Computed values

Nb5Ta2 [R-3m] | DFT (PBEsol) (remark: without LO-TO splitting) | highest optical phonon frequency at Γ 205 cm-1
tetragonal NbRuRhAl intermetallic [I-4m2, No. 119], fixed NbRuNiAl cell | DFT (r2SCAN) | electronic density of states near the Fermi level (within about 0.2 eV) 0.303 states/eV per atom | avg. Fermi velocity v<sub>F</sub> 6.285 10⁵ m/s
Sc4InAl [P-6m2] | LAK | formation energy -0.39 eV/atom
chalcopyrite AgInS<sub>2</sub> [I-42d, No. 122], +2% uniaxial strain parallel to [100] | HISS | calculated band gap E<sub>g</sub> 2.09 eV; vs lab value: unstrained AgInS2 (chalcopyrite, I-42d): band gap = 1.9 eV (direct, at unspecified low temperature, electroreflectance)
monoclinic SnGeSTe [Pm, No. 6], ε<sub>biax</sub> = -1% in the (100) plane | DFT (PBEsol) | lowest ω<sub>opt</sub>(Γ) (< 0 if imaginary) 50.97 cm-1
Na2LiTaSSe3 [Cm] | DFT (PBEsol) | static dielectric constant κ 3.7
trigonal Zn<sub>4</sub>Se<sub>3</sub>Te [P3m1, No. 156] | DFT (PBEsol) | lowest ω<sub>opt</sub>(Γ) (< 0 if imaginary) 36.34 cm-1 | κ<sub>l</sub>,avg (300 K) 10.33 W m-1 K-1 | κ<sub>ph</sub>(300 K) perpendicular to the c axis 11.11 W m-1 K-1 | κ<sub>L</sub> along the c axis at 300 K 8.768 W m-1 K-1 | directionally averaged lattice thermal conductivity at 300 K without isotope scattering 10.76 W m-1 K-1
Cu6Zn2N [Fm-3m] | HISS | volume 12.0 A^3/atom
tetragonal Ge<sub>5</sub>S<sub>2</sub>Se<sub>3</sub> [I4/mmm, No. 139] | rev-vdW-DF2 | volume 22.1 A^3/atom
tetragonal Hf<sub>3</sub>Fe<sub>2</sub>Ni intermetallic [P4/mmm, No. 123] | hybrid DFT (HSE06) | electronic density of states near the Fermi level (within about 0.2 eV) 0.526 states/eV per atom | G<sub>VRH</sub> 89.07 GPa | isotropic Young's modulus in the Voigt–Reuss–Hill (VRH) scheme 227.3 GPa | C<sub>11</sub> 309.4 GPa | C<sub>12</sub> 78.94 GPa | C<sub>13</sub> 118.2 GPa
Sr2AsBr [R-3m, #166], (0001)-plane biaxial strain: +1.2% | DFT (r2SCAN) | volume 33.7 A^3/atom
Rb2ZnH4 [I4/mmm] | TASK (remark: doubtful) | m<sub>h</sub>* (harmonic average over directions) 0.551 m_0